Heusler ZrRu2Sn, +1% biaxial strain in the (001) plane / r²SCAN / lowest Γ-point phonon frequency excluding acoustic modes (imaginary reported as negative): 179.1 cm^-1
Sr3SbBr3 (space group Pm-3m) / PBEsol / lowest Γ-point phonon frequency excluding acoustic modes (imaginary reported as negative): 35.90 cm^-1 / average high-frequency dielectric constant: 5.073 / long-wavelength index of refraction (isotropic average): 2.252 / signed birefringence (n_ε − n_ω): 0.000
Ti4ZnInO2 (space group P-6m2) / PBEsol / lowest Γ-point phonon frequency excluding acoustic modes (imaginary reported as negative): 75.07 cm^-1
tetragonal RuAgZn2 (space group #123) / MACE-MPA-0 (machine-learned potential) / lowest Γ-point phonon frequency excluding acoustic modes (imaginary reported as negative): 95.92 cm^-1
tetragonal BaRu2Sb2 (space group #139) / r²SCAN / lowest Γ-point phonon frequency excluding acoustic modes (imaginary reported as negative): 81.57 cm^-1 / basal-plane resistivity due to electron-phonon scattering at room temperature: 41.56 μΩ·cm / phonon resistivity ρ_ph parallel to c at room temperature: 23.79 μΩ·cm / λ_e-ph: 0.269 / average distance an electron travels between collisions at room temperature: 9.038 nm
monoclinic Cd2Sn2As2BiSb (space group #5) / r²SCAN / lowest Γ-point phonon frequency excluding acoustic modes (imaginary reported as negative): 33.93 cm^-1
tetragonal Sc4Zr2Bi2ON (space group #139) / PBEsol / lowest Γ-point phonon frequency excluding acoustic modes (imaginary reported as negative): -34.07 cm^-1
tetragonal Zn3Sc2Os (space group #123), on the lattice of Mg3Sc2Os / PBEsol / lowest Γ-point phonon frequency excluding acoustic modes (imaginary reported as negative): 22.93 cm^-1
monoclinic MgSnF6 (space group #12) / SevenNet-0 (machine-learned potential) / lowest Γ-point phonon frequency excluding acoustic modes (imaginary reported as negative): -39.51 cm^-1
tetragonal TaSb2N3 (space group #123) / MACE-MPA-0 (machine-learned potential) / lowest Γ-point phonon frequency excluding acoustic modes (imaginary reported as negative): -269.2 cm^-1
cubic HfRhCuAl (space group #216) / HISS / lowest Γ-point phonon frequency excluding acoustic modes (imaginary reported as negative): 101.4 cm^-1
tetragonal ZnIn2SiN4 (space group #121), on the lattice of ZnIn2GeN4 / SOGGA / lowest Γ-point phonon frequency excluding acoustic modes (imaginary reported as negative): 136.0 cm^-1